First-principles data

LaWN3 (lanthanum tungsten nitride) (#29), (010) surface by r2SCAN → E_surf 1.25 J m-2